r2SCAN ΔSCF on r2SCAN+rVV10 geometries run on clean Mo(110), surface Mo atom (bonded to 10 Mo, and to O of the adsorbate; 0.1 Å above the adsorbate-free surface's top heavy atom; one of 2 alike) beside reacted AlMe2(OiPr) (split into C4H10AlO (on Mo) and CH3 (on Mo)), coverage 0.89 × 10¹⁴ cm⁻² (remark: its lab check passed, but had no case like this; other products may be lower) finished: Mo 3d5/2 BE (vs. E_F, one-point calibration to experiment) = 227.83 eV, molybdenum 3d5/2 core-electron binding energy shift (ΔCEBE) from the same level in the substrate = -0.07 eV, initial-state component of the Mo 3d5/2 binding energy shift with respect to the substrate line = 0.04 eV, Mo 3d5/2 XPS shift due to final-state effects, measured from the substrate's own peak = -0.11 eV